{"formula": "OH/NH-covered β-Si3N4(0001), with 6.0 OH nm⁻² and 6.0 NH nm⁻²", "case": "reaction O-H* + RuCpEt(CO)2 → O-Ru(C5H5)(CO)2* + C2H6 (RuCpEt(CO)2 = dicarbonyl(cyclopentadienyl)(ethyl)ruthenium), 1.50 nm² periodic slab, gas held at 10 Pa", "xc": "transition-state theory on rev-vdW-DF2//r2SCAN+rVV10", "remark": "this method missed its lab check on sticking probabilities; the slab has a lower form", "Arrhenius activation energy for reaction from the adsorbed state (250 °C) [eV]": 1.14, "log10(k/s⁻¹) from the adsorbed state at 250 °C": 1.4, "log10 of the backward rate constant (s⁻¹) at 250 °C": -3.6, "log10 of the reaction probability per surface collision at 250 °C": -11.7}
{"formula": "amorphous SiO2 with 4.1 OH per nm²", "case": "reaction O-[C3H9Si]* + Ru(EtCp)2 → O-Ru(EtCp)* + [C3H9Si]EtCp (Ru(EtCp)2 = bis(ethylcyclopentadienyl)ruthenium) at a full inhibitor layer of hexamethyldisilazane (bound by SiMe3(NHSiMe3) + H* → SiC3H9* + SiC3H11N; 2.8 per nm²), 1.45 nm² cell, gas at 10 Pa", "xc": "transition-state theory on r2SCAN+rVV10", "remark": "not checked against measurements; from a constrained structure, not a true saddle; one patch of a glass that a learned potential made; the slab has a lower form; with estimated vibrations", "Arrhenius activation energy for reaction from the adsorbed state (250 °C) [eV]": 4.21, "log₁₀ of the Arrhenius prefactor for the surface reaction starting from the adsorbed state, in s⁻¹, at 250 °C": 11.1, "log10(k/s⁻¹) from the adsorbed state at 250 °C": -29.5, "log10 of the reaction probability per surface collision at 250 °C": -42.9}
{"formula": "hydroxylated monoclinic ZrO2(-111) facet bearing 4.5 bridging OH groups per square nanometer", "case": "reaction O-H* + Ru(tmm)(CO)3 → O-Ru(CO)3(tmm·H)* (Ru(tmm)(CO)3 = tricarbonyl(trimethylenemethane)ruthenium) at a full inhibitor layer of trimethoxy(propyl)silane (bound by Si(nPr)(OMe)3 + H* → SiC5H13O2* + CH4O; 2.3 per nm²), 1.33 nm² periodic slab, gas held at 10 Pa", "xc": "transition-state theory on optB88-vdW//r2SCAN+rVV10", "remark": "not checked against measurements; from a constrained structure, not a true saddle; with estimated vibrations", "Arrhenius activation energy for reaction from the adsorbed state (250 °C) [eV]": 3.60, "log10(k/s⁻¹) from the adsorbed state at 250 °C": -21.4, "log10 of the reaction probability per surface collision at 250 °C": -34.5}
{"formula": "clean (0001) surface of ruthenium", "case": "reaction HfCp(NMe2)3 → C11H22HfN3* + H* (by C-H scission; HfCp(NMe2)3 = (cyclopentadienyl)tris(dimethylamido)hafnium) at a full inhibitor layer of trimethoxy(propyl)silane (bound by Si(nPr)(OMe)3 → SiC6H15O3* + ½ H2; 1.9 per nm²), 1.57 nm² periodic slab, gas held at 10 Pa", "xc": "transition-state theory on r2SCAN+rVV10", "remark": "not checked against measurements; an unconfirmed saddle; the inhibitors move aside, over an unknown barrier; with estimated vibrations", "Arrhenius activation energy for reaction from the adsorbed state (250 °C) [eV]": 1.52, "log₁₀ of the Arrhenius prefactor for the surface reaction starting from the adsorbed state, in s⁻¹, at 250 °C": 8.4, "log10(k/s⁻¹) from the adsorbed state at 250 °C": -6.3, "log10 of the backward rate constant (s⁻¹) at 250 °C": 6.8, "log10 of the reaction probability per surface collision at 250 °C": -18.9}
{"formula": "clean (110) surface of tungsten", "case": "reaction Hf(NMe2)4 → C8H23HfN4* + H* (by C-H scission; Hf(NMe2)4 = tetrakis(dimethylamido)hafnium) at a full inhibitor layer of 3-hexyne (bound by hexyne → C6H9* + ½ H2; 3.4 per nm²), less one molecule per cell,, 1.48 nm² periodic slab, gas held at 10 Pa", "xc": "transition-state theory on r2SCAN+rVV10", "remark": "not checked against measurements; with estimated vibrations", "Arrhenius activation energy for reaction from the adsorbed state (250 °C) [eV]": 0.51, "log₁₀ of the Arrhenius prefactor for the surface reaction starting from the adsorbed state, in s⁻¹, at 250 °C": 8.5, "log10(k/s⁻¹) from the adsorbed state at 250 °C": 3.6, "log10 of the backward rate constant (s⁻¹) at 250 °C": 5.5, "log10 of the reaction probability per surface collision at 250 °C": -8.1}
{"formula": "clean (110) surface of molybdenum", "case": "reaction MoCl5 → MoCl4* + Cl* at a full inhibitor layer of diethyl sulfide (bound by Et2S → C2H5S* + C2H5*; 2.6 per nm²), less one molecule per cell,, 1.54 nm² periodic slab, gas held at 10 Pa", "xc": "transition-state theory on rev-vdW-DF2//r2SCAN+rVV10", "remark": "not checked against measurements; an unconfirmed saddle; the inhibitors move aside, over an unknown barrier; the reference layer relaxed to a lower form; with estimated vibrations", "Arrhenius activation energy for reaction from the adsorbed state (400 °C) [eV]": 0.31, "log10(k/s⁻¹) from the adsorbed state at 400 °C": 10.9, "log10 of forward reaction events per site per second at 400 °C, disregarding the reverse reaction": 4.1}
{"formula": "amorphous Al2O3 with 7.2 OH per nm²", "case": "reaction O-H* + SiMe3Cl → O-SiMe3* + HCl (SiMe3Cl = chlorotrimethylsilane), 1.11 nm² cell, gas at 10 Pa", "xc": "transition-state theory on optB88-vdW//r2SCAN+rVV10", "remark": "r2SCAN+rVV10 missed its lab check on sticking probabilities; a lower path may exist; one patch of a glass that a learned potential made; other bonds change too; the slab has a lower form", "Arrhenius activation energy for reaction from the adsorbed state (250 °C) [eV]": 0.52, "log10(k/s⁻¹) from the adsorbed state at 250 °C": 5.9, "log10 of the backward rate constant (s⁻¹) at 250 °C": 6.1, "log10 of the reaction probability per surface collision at 250 °C": -3.4}
{"formula": "(0001) surface of cobalt with all fcc hollow sites occupied by hydrogen atoms", "case": "reaction H2 → H* + H*, 0.84 nm² periodic slab, gas held at 10 Pa", "xc": "transition-state theory on rev-vdW-DF2//r2SCAN+rVV10", "remark": "r2SCAN+rVV10 missed its lab check on barriers", "Arrhenius activation energy for reaction from the adsorbed state (250 °C) [eV]": 1.34, "log10(k/s⁻¹) from the adsorbed state at 250 °C": -3.9, "log10 of the backward rate constant (s⁻¹) at 250 °C": 12.6, "log10 of the reaction probability per surface collision at 250 °C": -15.7}
{"formula": "clean (010) surface of orthorhombic NiSi (Pnma, b < a and b < c)", "case": "reaction HfCl4 → HfCl3* + Cl* at a full inhibitor layer of (dimethylamino)trimethylsilane (bound by SiMe3(NMe2) → SiC5H14N* + ½ H2; 0.9 per nm²), 1.13 nm² periodic slab, gas held at 10 Pa", "xc": "transition-state theory on r2SCAN+rVV10", "remark": "not checked against measurements; the slab has a lower form; with estimated vibrations", "Arrhenius activation energy for reaction from the adsorbed state (250 °C) [eV]": 0.72, "log₁₀ of the Arrhenius prefactor for the surface reaction starting from the adsorbed state, in s⁻¹, at 250 °C": 13.1, "log10(k/s⁻¹) from the adsorbed state at 250 °C": 6.2, "log10 of the backward rate constant (s⁻¹) at 250 °C": 7.2, "log10 of forward reaction events per site per second at 250 °C, disregarding the reverse reaction": 4.1}
{"formula": "Cu native-oxide surrogate, Cu2O(100) with 5.6 bridging OH per square nanometer", "case": "reaction O-H* + MoCl5 → O-MoCl4* + HCl at a full inhibitor layer of butylphosphonic acid (bound by BuPO3H2 + OH* → PC4H10O3* + H2O; 5.6 per nm²), less one molecule per cell,, 1.43 nm² periodic slab, gas held at 10 Pa", "xc": "transition-state theory on optB88-vdW//r2SCAN+rVV10", "remark": "not checked against measurements; a higher saddle may lie on the way; a surface atom is drawn up, over an unknown barrier; an unconfirmed saddle; its electronic state is in doubt; the adsorbed precursor is ionized, so this holds only at about one per cell; the reference layer relaxed to a lower form; with estimated vibrations", "Arrhenius activation energy for reaction from the adsorbed state (400 °C) [eV]": 1.19, "log10(k/s⁻¹) from the adsorbed state at 400 °C": 2.4}
{"formula": "amorphous HfO2 surface with an OH density of 6.7 nm⁻²", "case": "reaction O-H* + MoO2Cl2 → O-MoO2Cl* + HCl at a full inhibitor layer of trimethoxy(propyl)silane (bound by Si(nPr)(OMe)3 + H* → SiC5H13O2* + CH4O; 2.5 per nm²), 1.19 nm² periodic slab, gas held at 10 Pa", "xc": "transition-state theory on r2SCAN+rVV10", "remark": "not checked against measurements; from a constrained structure, not a true saddle; one patch of a glass that a learned potential made; with estimated vibrations", "Arrhenius activation energy for reaction from the adsorbed state (400 °C) [eV]": 0.79, "log₁₀ of the Arrhenius prefactor for the surface reaction starting from the adsorbed state, in s⁻¹, at 400 °C": 11.7, "log10(k/s⁻¹) from the adsorbed state at 400 °C": 5.8, "log10 of the reaction probability per surface collision at 400 °C": -8.8}
{"formula": "bare Cu(111)", "case": "reaction thiophene → C4H3S* + H* (by C-H scission), 0.88 nm² cell, gas at 10 Pa", "xc": "transition-state theory on optB88-vdW//r2SCAN+rVV10", "remark": "r2SCAN+rVV10 missed its lab check on sticking probabilities", "Arrhenius activation energy for reaction from the adsorbed state (250 °C) [eV]": 1.33, "log10(k/s⁻¹) from the adsorbed state at 250 °C": -0.2, "log10 of the backward rate constant (s⁻¹) at 250 °C": 4.7, "log10 of the reaction probability per surface collision at 250 °C": -10.8}